| Crystal | System | Method | Remark | Minimum segregation energy over all sites, relative to a substitutional site in bulk WSi2 (negative if bound) [eV] |
|---|---|---|---|---|
| WSi2 (C11b), (112)[1-10] symmetric tilt GB, Ag on W site | one impurity atom per 0.82 nm² | PBEsol | not checked against measurements | -0.87 |
| Ru_W substitutional defect at the coincidence-site interface of tetragonal-phase WSi2(110) and Ti-terminated TiN(111) | Γ = 1/0.71 atoms/nm², 4:9 interface supercell, twisted by 0.2°, TiN lattice strained 1.2% and 0.4% | PBEsol | not checked against measurements; an idealized interface, with no sites tried inside the TiN | -1.21 |